Crystal	Case	Theory	Remark	Result
pristine Ru(0001)	reaction Hf(NMe2)4 → Hf(NMe2)3* + NMe2* (Hf(NMe2)4 = tetrakis(dimethylamido)hafnium) at a full inhibitor layer of C6H6 (bound by C6H6 → C6H6*; 2.5 per nm²), less one molecule per cell,, 1.57 nm² periodic slab, gas held at 10 Pa	transition-state theory on rev-vdW-DF2//r²SCAN+rVV10	not checked against measurements; the inhibitors move aside, over an unknown barrier; with estimated vibrations	log10 of the rate constant of the reaction from the adsorbed state in s⁻¹ (250 °C) 8.7
bare Mo(110)	reaction Mo(NtBu)2(NMe2)2 → Mo(NtBu)(NMe2)2* + NtBu* (Mo(NtBu)2(NMe2)2 = bis(tert-butylimido)bis(dimethylamido)molybdenum) at a full inhibitor layer of butanethiol (bound by BuSH → C4H9S* + ½ H2; 5.9 per nm²), 1.54 nm² cell, gas at 10 Pa	transition-state theory on optB88-vdW//r²SCAN+rVV10	not checked against measurements; a surface atom is drawn up, over an unknown barrier; from a constrained structure, not a true saddle; the top may be a constrained point on the way into the layer; with estimated vibrations	log10 of the rate constant of the reaction from the adsorbed state in s⁻¹ (250 °C) -73.0
amorphous HfO2 with 6.7×10¹⁴ OH/cm²	reaction O-H* + Hf(MeCp)2Me(OMe) → O-Hf(MeCp)2Me* + MeOH (Hf(MeCp)2Me(OMe) = methoxo(methyl)bis(methylcyclopentadienyl)hafnium) at a full inhibitor layer of butylphosphonic acid (bound by BuPO3H2 + OH* → PC4H10O3* + H2O; 3.3 per nm²), less one molecule per cell,, 1.19 nm² periodic slab, gas held at 10 Pa	transition-state theory on rev-vdW-DF2//r²SCAN+rVV10	not checked against measurements; from a constrained structure, not a true saddle; one patch of a glass that a learned potential made; with estimated vibrations	log10 of the rate constant of the reaction from the adsorbed state in s⁻¹ (250 °C) 0.6
amorphous Al2O3 with 7.2×10¹⁴ OH/cm²	reaction Si3H8 → SiH(SiH3)2* + H*, 1.11 nm² periodic slab, gas held at 10 Pa	transition-state theory on HSE06-D3(BJ)//r²SCAN+rVV10	r2SCAN+rVV10 missed its lab check on sticking probabilities; a higher saddle may lie on the way; includes a surface proton's move; one patch of a glass that a learned potential made; the slab has a lower form; with estimated vibrations	log10 of the rate constant of the reaction from the adsorbed state in s⁻¹ (250 °C) -3.2
amorphous SiO2 with 4.1×10¹⁴ OH/cm²	reaction [C5H9O2]* + Hf(NMe2)4 → NMe2* + [C5H9O2]Hf(NMe2)3 (Hf(NMe2)4 = tetrakis(dimethylamido)hafnium) at a full inhibitor layer of pivalic acid (bound by tBuCOOH + OH* → C5H9O2* + H2O; 2.8 per nm²), 1.45 nm² periodic slab, gas held at 10 Pa	transition-state theory on rev-vdW-DF2//r²SCAN+rVV10	not checked against measurements; an unconfirmed saddle; one patch of a glass that a learned potential made; the slab has a lower form; with estimated vibrations	log10 of the rate constant of the reaction from the adsorbed state in s⁻¹ (250 °C) -10.8
amorphous Si3N4 with 4.3 NH2 and 4.3 NH per nm²	reaction N-H* + HfCl4 → N-HfCl3* + HCl at a full inhibitor layer of 1,2-ethanedithiol (bound by ethanedithiol + NH2* → C2H5S2* + NH3; 3.4 per nm²), less one molecule per cell,, 1.16 nm² cell, gas at 10 Pa	transition-state theory on ωB97M-V//r²SCAN+rVV10	not checked against measurements; a lower path may exist; an unconfirmed saddle; its edge-sharing tetrahedra may be unusually reactive; one patch of a glass that a learned potential made; the reference layer relaxed to a lower form; the slab has a lower form; with estimated vibrations	log10 of the rate constant of the reaction from the adsorbed state in s⁻¹ (250 °C) -4.8
Cu2O(100) with bridging OH at an areal density of 5.6/nm², standing in for copper's native oxide	reaction [C4H9S]* + MoCl5 → Cl* + [C4H9S]MoCl4 at a full inhibitor layer of butanethiol (bound by BuSH + OH* → C4H9S* + H2O; 5.6 per nm²), less one molecule per cell,, 1.43 nm² periodic slab, gas held at 10 Pa	transition-state theory on optB88-vdW//r²SCAN+rVV10	not checked against measurements; from a constrained structure, not a true saddle; the products lie above the transition state; with estimated vibrations	log10 of the rate constant of the reaction from the adsorbed state in s⁻¹ (400 °C) 2.7
pristine Cu(111)	reaction Si2Cl6 → Si2Cl5* + Cl* at a full inhibitor layer of butanethiol (bound by BuSH → C4H9S* + ½ H2; 6.1 per nm²), less one molecule per cell,, 1.48 nm² periodic slab, gas held at 10 Pa	transition-state theory on rev-vdW-DF2//r²SCAN+rVV10	not checked against measurements; the inhibitors move aside, over an unknown barrier; with estimated vibrations	log10 of the rate constant of the reaction from the adsorbed state in s⁻¹ (400 °C) -1.8
pristine W(110)	reaction HfI4 → HfI3* + I* at a full inhibitor layer of bis(dimethylamino)dimethylsilane (bound by SiMe2(NMe2)2 → SiC4H12N* + C2H6N*; 1.3 per nm²), 1.48 nm² periodic slab, gas held at 10 Pa	transition-state theory on rev-vdW-DF2//r²SCAN+rVV10	not checked against measurements; from a constrained structure, not a true saddle; the inhibitors move aside, over an unknown barrier; the rate leaves out the wait in a deeper state, so may be far too fast; the top may be a constrained point on the way into the layer; with estimated vibrations	log10 of the rate constant of the reaction from the adsorbed state in s⁻¹ (250 °C) 0.8
hydroxylated monoclinic ZrO2(-111), with 4.5 bridging OH per nm²	reaction [C5H13O2Si]* + HfCl4 → Cl* + [C5H13O2Si]HfCl3* at a full inhibitor layer of trimethoxy(propyl)silane (bound by Si(nPr)(OMe)3 + H* → SiC5H13O2* + CH4O; 2.3 per nm²), 1.33 nm² cell, gas at 10 Pa	transition-state theory on rev-vdW-DF2//r²SCAN+rVV10	not checked against measurements; from a constrained structure, not a true saddle; the constraint may raise the top; with estimated vibrations	log10 of the rate constant of the reaction from the adsorbed state in s⁻¹ (250 °C) -0.7
amorphous TiO2 with 4.1×10¹⁴ OH/cm²	reaction MoCl5 → MoCl4* + Cl* at a full inhibitor layer of aniline (bound by aniline + OH* → C6H6N* + H2O; 2.7 per nm²), less one molecule per cell,, 1.46 nm² periodic slab, gas held at 10 Pa	transition-state theory on HSE06-D3(BJ)//r²SCAN+rVV10	not checked against measurements; one patch of a glass that a learned potential made; with estimated vibrations	log10 of the rate constant of the reaction from the adsorbed state in s⁻¹ (400 °C) 3.5
disordered RuO2 layer on Ru(0001), with 3.8 OH per nm² (a model of ruthenium's native oxide)	reaction O-H* + Ru(tmm)(CO)3 → O-Ru(CO)3(tmm·H)* (Ru(tmm)(CO)3 = tricarbonyl(trimethylenemethane)ruthenium) at a full inhibitor layer of acetic acid (bound by AcOH + OH* → C2H3O2* + H2O; 3.8 per nm²), less one molecule per cell,, 1.57 nm² cell, gas at 10 Pa	transition-state theory on rev-vdW-DF2//r²SCAN+rVV10	not checked against measurements; its electronic state is in doubt; one patch of a glass that a learned potential made; other bonds change too; the reference layer relaxed to a lower form; with estimated vibrations	log10 of the rate constant of the reaction from the adsorbed state in s⁻¹ (250 °C) 1.4
native oxide of Co metal (wurtzite CoO(0001) model, 5.7 bridging OH groups per nm²)	reaction MoCl5 → MoCl4* + Cl* at a full inhibitor layer of acetylacetone (enol) (bound by Hacac + OH* → C5H7O2* + H2O; 2.8 per nm²), less one molecule per cell,, 1.40 nm² periodic slab, gas held at 10 Pa	transition-state theory on rev-vdW-DF2//r²SCAN+rVV10	not checked against measurements; its electronic state is in doubt; this method nearly closes the oxide's gap; with estimated vibrations	log10 of the rate constant of the reaction from the adsorbed state in s⁻¹ (400 °C) 5.9
AlN(0001), with NH2 on three in four of the top Al atoms and NH3 on the rest, carrying the product of N-H* + Mo(NtBu)2(NMe2)2 → N-Mo(NtBu)2(NMe2)* + HNMe2	reaction Mo(NtBu)2(NMe2)* + H2 → MoH(NtBu)(NHtBu)(NMe2)*, 1.00 nm² cell, gas at 10 Pa	transition-state theory on HSE06-D3(BJ)//r²SCAN+rVV10	not checked against measurements; the polar slab has an unscreened field; the precursor's own reaction is doubtful; with estimated vibrations	log10 of the rate constant of the reaction from the adsorbed state in s⁻¹ (250 °C) -8.7
amorphous InGaZnO4 with 6.9 OH per nm²	reaction BuSH → SBu* + H* (by S-H scission; BuSH = butanethiol), 1.16 nm² cell, gas at 10 Pa	transition-state theory on optB88-vdW//r²SCAN+rVV10	r2SCAN+rVV10 missed its lab check on sticking probabilities; a lower path may exist; one patch of a glass that a learned potential made; the slab has a lower form; with estimated vibrations	log10 of the rate constant of the reaction from the adsorbed state in s⁻¹ (250 °C) 8.9
clean TiN(100) surface	reaction HfCp2Me2 → C12H15Hf* + H* (by C-H scission, with the H going to the surface's N; HfCp2Me2 = bis(cyclopentadienyl)dimethylhafnium), 1.16 nm² periodic slab, gas held at 10 Pa	transition-state theory on rev-vdW-DF2//r²SCAN+rVV10	this method missed its lab check on sticking probabilities; with estimated vibrations	log10 of the rate constant of the reaction from the adsorbed state in s⁻¹ (250 °C) 3.3
Ge(100)-p(2×2) (bare surface, buckled dimers)	reaction Ge2H6 → GeH3* + GeH3*, 1.28 nm² periodic slab, gas held at 10 Pa	transition-state theory on HSE06-D3(BJ)//r²SCAN+rVV10	r2SCAN+rVV10 missed its lab check on sticking probabilities; a lower path may exist; with estimated vibrations	log10 of the rate constant of the reaction from the adsorbed state in s⁻¹ (250 °C) 4.4
Si(100)-(2×1), with one H on each dimer atom	reaction Si-H* + Ru(cymene)(chd) → Si-Ru(chd)(cymene·H)* (Ru(cymene)(chd) = (1,3-cyclohexadiene)(p-cymene)ruthenium), 1.18 nm² cell, gas at 10 Pa	transition-state theory on HSE06-D3(BJ)//r²SCAN+rVV10	r2SCAN+rVV10 missed its lab check on sticking probabilities; a higher saddle may lie on the way; a lower path may exist; crowded by its periodic images; with estimated vibrations	log10 of the rate constant of the reaction from the adsorbed state in s⁻¹ (250 °C) 3.5
amorphous WO3 with 4.1 OH per nm² (a model of tungsten's native oxide)	reaction Ru(tmm)(CO)3 → Ru(tmm)(CO)2* + CO (Ru(tmm)(CO)3 = tricarbonyl(trimethylenemethane)ruthenium) at a full inhibitor layer of butylphosphonic acid (bound by BuPO3H2 + OH* → PC4H10O3* + H2O; 1.4 per nm²), less one molecule per cell,, 1.46 nm² cell, gas at 10 Pa	transition-state theory on rev-vdW-DF2//r²SCAN+rVV10	not checked against measurements; an unconfirmed saddle; one patch of a glass that a learned potential made; with estimated vibrations	log10 of the rate constant of the reaction from the adsorbed state in s⁻¹ (250 °C) -2.1
native oxide of molybdenum, modeled as amorphous MoO3 with 4.1 OH per nm²	reaction Hf(NMe2)4 → Hf(NMe2)3* + NMe2* (Hf(NMe2)4 = tetrakis(dimethylamido)hafnium) at a full inhibitor layer of butanethiol (bound by BuSH + OH* → C4H9S* + H2O; 4.1 per nm²), less one molecule per cell,, 1.46 nm² periodic slab, gas held at 10 Pa	transition-state theory on rev-vdW-DF2//r²SCAN+rVV10	not checked against measurements; from a constrained structure, not a true saddle; one patch of a glass that a learned potential made; with estimated vibrations	log10 of the rate constant of the reaction from the adsorbed state in s⁻¹ (250 °C) 3.7
pristine Co(0001)	reaction [C4H9S]* + Hf(NMe2)4 → NMe2* + [C4H9S]Hf(NMe2)3 (Hf(NMe2)4 = tetrakis(dimethylamido)hafnium) at a full inhibitor layer of butanethiol (bound by BuSH → C4H9S* + ½ H2; 6.1 per nm²), less one molecule per cell,, 1.47 nm² periodic slab, gas held at 10 Pa	transition-state theory on rev-vdW-DF2//r²SCAN+rVV10	not checked against measurements; an inhibitor lifts off the surface, over an unknown barrier; from a constrained structure, not a true saddle; with estimated vibrations	log10 of the rate constant of the reaction from the adsorbed state in s⁻¹ (250 °C) -31.3
amorphous Ta2O5 with 4.7×10¹⁴ OH/cm²	reaction MoCl5 → MoCl4* + Cl* at a full inhibitor layer of acetic acid (bound by AcOH + OH* → C2H3O2* + H2O; 3.9 per nm²), 1.27 nm² periodic slab, gas held at 10 Pa	transition-state theory on optB88-vdW//r²SCAN+rVV10	not checked against measurements; a lower path may exist; from a constrained structure, not a true saddle; one patch of a glass that a learned potential made; the reference layer relaxed to a lower form; the slab has a lower form; the top may be a constrained point on the way into the layer; with estimated vibrations	log10 of the rate constant of the reaction from the adsorbed state in s⁻¹ (400 °C) 2.9